C2 O13 Si5 [C2, No. 5], element: C by the Bethe-Salpeter equation for an X-ray absorption spectrum (on r2SCAN's bands) => BSE absorption cross-section at the first C K-edge peak 7.20 Mb